Relaxed structures from a DFT study of the reaction ZnEt2 → ZnEt* + Et* (dissociative adsorption) on bare monoclinic WO3(001)

They can include metastable forms and reference structures, such as a clean host or a free molecule. Learned potentials proposed many of the starting structures, and made any amorphous part.

A slab (C4H10O96W32Zn), relaxed in r2SCAN+rVV10 with the first 64 atoms held:
143
Lattice="10.4162 0 0 -0.0416 10.4161 0 0 0 32.5" pbc="T T F"
O 4.424 1.112 6
O 9.318 1.441 6.007
O 9.612 6.32 6
O 4.089 6.649 6.007
W 4.149 1.048 7.661
W 9.277 1.123 7.662
O 8.126 4.812 7.746
O 2.88 4.854 7.699
W 4.048 6.331 7.662
W 9.336 6.256 7.661
O 2.897 10.02 7.746
O 8.067 10.062 7.699
O 2.665 2.281 7.782
O 5.561 5.127 7.781
O 7.852 7.489 7.782
O 0.332 10.335 7.781
O 7.857 2.3 8.171
O 0.109 2.528 8.24
O 5.28 2.561 8.194
O 0.368 5.108 8.168
O 2.628 7.508 8.171
O 5.297 7.737 8.24
O 0.051 7.769 8.194
O 5.555 10.316 8.168
W 1.564 3.659 8.407
W 6.673 3.763 8.408
W 6.751 8.867 8.407
W 1.444 8.971 8.408
O 9.296 0.739 9.964
O 3.805 1.02 9.976
O 4.067 5.947 9.964
O 8.992 6.228 9.976
O 1.916 3.687 10.095
O 6.723 4.072 10.104
O 7.103 8.895 10.095
O 1.494 9.281 10.104
W 4.215 0.994 11.665
W 9.344 1.102 11.664
O 0.459 2.131 11.727
O 5.624 2.179 11.667
O 8.207 2.538 11.728
O 0.05 4.708 11.725
W 9.402 6.203 11.665
W 4.115 6.31 11.664
O 5.646 7.339 11.727
O 0.395 7.387 11.667
O 2.979 7.746 11.728
O 5.237 9.916 11.725
O 3.039 2.491 12.233
O 5.211 4.751 12.222
O 2.626 5.152 12.223
O 8.226 7.699 12.233
O -0.018 9.959 12.222
O 7.813 10.36 12.223
W 1.601 3.622 12.293
W 6.707 3.694 12.293
O 7.883 5.107 12.284
W 6.788 8.83 12.293
W 1.478 8.902 12.293
O 2.654 10.315 12.284
O 4.554 1.029 13.857
O 9.432 1.367 13.868
O 9.741 6.237 13.857
O 4.203 6.575 13.868
O 6.741 3.242 13.974
O 1.209 3.6 13.996
O 1.513 8.476 13.991
O 6.38 8.803 13.986
W 9.455 0.915 15.549
W 4.256 6.121 15.547
W 9.323 6.194 15.546
O 8.246 9.921 15.529
W 4.153 1.002 15.552
O 2.716 2.141 15.597
O 3.063 4.724 15.57
O 8.33 4.658 15.593
O 5.757 5.082 15.58
O 7.903 7.336 15.588
O 3.085 9.889 15.644
O 0.511 10.29 15.639
O 7.964 2.078 16.112
O 5.29 2.501 16.112
O 0.486 5.12 16.136
O 2.733 7.302 16.112
O 0.07 7.701 16.118
O 5.667 10.342 16.122
O 0.133 2.447 16.17
W 6.825 3.512 16.17
W 1.536 3.62 16.17
O 5.314 7.656 16.165
W 1.592 8.714 16.164
W 6.721 8.838 16.167
O 9.419 0.545 17.699
O 3.826 0.993 17.739
O 4.286 5.752 17.686
O 8.973 6.144 17.704
O 7.146 8.808 17.849
O 1.959 3.555 17.884
O 6.871 3.903 17.861
O 1.637 9.053 17.914
W 9.439 0.868 19.395
W 4.214 0.957 19.422
W 4.278 6.068 19.385
W 9.312 6.19 19.394
O 0.387 7.342 19.544
O 0.464 2.106 19.609
O 5.63 2.147 19.608
O 3.063 7.519 19.622
O 8.303 2.339 19.66
O 0.166 4.764 19.674
O 5.641 7.315 19.655
O 5.37 9.977 19.66
W 1.546 3.594 20.033
O 2.828 4.992 19.977
W 1.634 8.72 19.973
O 0.183 9.959 20.025
O 5.399 4.758 20.105
O 8.077 4.988 20.134
O 8.265 7.564 20.062
O 2.838 10.162 20.079
O 8.02 10.229 20.081
O 3.112 2.308 20.244
W 6.873 3.51 20.199
W 6.777 8.77 20.191
O 1.413 3.549 21.802
O 1.592 8.368 21.755
O 6.862 3.2 21.864
O 6.54 8.73 21.866
H 0.287 5.957 22.047
H 5.607 0.937 22.2
Zn 2.992 2.526 22.304
H 9.593 7.335 22.351
H 4.269 10.206 22.576
C 0.036 6.774 22.726
C 1.225 7.683 22.94
C 4.946 0.577 22.994
H 2.105 7.123 23.268
C 4.142 1.718 23.61
H 5.599 0.095 23.727
H 10.172 6.325 23.68
H 1.008 8.451 23.688
H 4.805 2.499 23.989
H 3.531 1.374 24.449

A slab (C4H10O96W32Zn), relaxed in r2SCAN+rVV10 with the first 64 atoms held:
143
Lattice="10.4162 0 0 -0.0416 10.4161 0 0 0 32.5" pbc="T T F"
O 4.424 1.112 6
O 9.318 1.441 6.007
O 9.612 6.32 6
O 4.089 6.649 6.007
W 4.149 1.048 7.661
W 9.277 1.123 7.662
O 8.126 4.812 7.746
O 2.88 4.854 7.699
W 4.048 6.331 7.662
W 9.336 6.256 7.661
O 2.897 10.02 7.746
O 8.067 10.062 7.699
O 2.665 2.281 7.782
O 5.561 5.127 7.781
O 7.852 7.489 7.782
O 0.332 10.335 7.781
O 7.857 2.3 8.171
O 0.109 2.528 8.24
O 5.28 2.561 8.194
O 0.368 5.108 8.168
O 2.628 7.508 8.171
O 5.297 7.737 8.24
O 0.051 7.769 8.194
O 5.555 10.316 8.168
W 1.564 3.659 8.407
W 6.673 3.763 8.408
W 6.751 8.867 8.407
W 1.444 8.971 8.408
O 9.296 0.739 9.964
O 3.805 1.02 9.976
O 4.067 5.947 9.964
O 8.992 6.228 9.976
O 1.916 3.687 10.095
O 6.723 4.072 10.104
O 7.103 8.895 10.095
O 1.494 9.281 10.104
W 4.215 0.994 11.665
W 9.344 1.102 11.664
O 0.459 2.131 11.727
O 5.624 2.179 11.667
O 8.207 2.538 11.728
O 0.05 4.708 11.725
W 9.402 6.203 11.665
W 4.115 6.31 11.664
O 5.646 7.339 11.727
O 0.395 7.387 11.667
O 2.979 7.746 11.728
O 5.237 9.916 11.725
O 3.039 2.491 12.233
O 5.211 4.751 12.222
O 2.626 5.152 12.223
O 8.226 7.699 12.233
O -0.018 9.959 12.222
O 7.813 10.36 12.223
W 1.601 3.622 12.293
W 6.707 3.694 12.293
O 7.883 5.107 12.284
W 6.788 8.83 12.293
W 1.478 8.902 12.293
O 2.654 10.315 12.284
O 4.554 1.029 13.857
O 9.432 1.367 13.868
O 9.741 6.237 13.857
O 4.203 6.575 13.868
O 6.759 3.237 13.974
O 1.199 3.6 13.995
O 1.527 8.461 13.98
O 6.375 8.807 13.986
W 9.469 0.904 15.544
W 4.257 6.116 15.545
W 9.325 6.22 15.546
O 8.239 9.93 15.532
W 4.147 1.011 15.551
O 2.718 2.149 15.573
O 3.051 4.732 15.559
O 8.331 4.671 15.615
O 5.752 5.075 15.557
O 7.899 7.346 15.567
O 3.086 9.894 15.646
O 0.511 10.281 15.594
O 5.306 2.496 16.097
O 0.477 5.112 16.146
O 0.075 7.695 16.098
O 5.66 10.337 16.137
O 7.986 2.08 16.157
O 0.142 2.431 16.185
W 6.842 3.511 16.166
W 1.53 3.625 16.162
O 2.754 7.304 16.167
O 5.32 7.646 16.174
W 1.605 8.719 16.191
W 6.712 8.841 16.165
O 9.505 0.435 17.719
O 3.805 1.026 17.724
O 4.333 5.677 17.688
O 8.987 6.211 17.712
O 7.16 8.793 17.843
O 1.983 3.558 17.87
O 6.844 3.926 17.855
O 1.568 9.115 17.896
W 9.425 0.894 19.379
W 4.197 0.958 19.406
W 4.315 6.017 19.378
W 9.318 6.215 19.404
O 0.471 2.099 19.538
O 8.306 2.329 19.482
O 5.624 2.145 19.592
O 0.2 4.795 19.617
O 5.647 7.3 19.629
O 0.373 7.398 19.633
O 3.092 7.472 19.572
O 5.365 9.975 19.591
W 1.553 3.599 19.999
O 2.857 4.967 19.987
O 8.021 10.23 20.034
O 8.114 4.961 20.091
O 8.242 7.554 20.092
W 1.748 8.611 20.139
O 2.846 10.148 20.062
O 3.096 2.299 20.231
W 6.884 3.499 20.152
O 5.432 4.744 20.161
W 6.756 8.767 20.152
O 0.156 10.058 20.479
C 0.115 0.193 21.831
H 10.047 1.186 21.768
O 6.984 3.113 21.798
O 1.358 3.518 21.761
O 1.819 8.308 21.807
O 6.489 8.776 21.823
H 5.529 0.96 22.081
H 1.141 0.38 22.164
Zn 2.958 2.587 22.326
H 8.683 9.628 22.482
H 4.214 10.251 22.593
C 9.724 9.728 22.782
C 4.925 0.629 22.932
H 10.181 8.743 22.851
H 5.629 0.168 23.629
C 4.18 1.797 23.572
H 9.752 10.187 23.773
H 4.874 2.58 23.884
H 3.624 1.482 24.458
